First-principles data

We ran r2SCAN+rVV10 on a Cl atom (bonded to W, and to 2 Co of the surface; one of 3 alike) of intact adsorbed WCl5 on clean Co(0001) surface (θ = 1.19 nm⁻²) and found that its interatomic distance between bonded Cl and W atoms is 2.52 Å, its smallest r(Cl–Co) to a substrate atom is 2.35 Å, its length of the longest bond from chlorine to surface cobalt is 2.45 Å and its height relative to the topmost heavy atom of the surface before adsorption is 2.1 Å.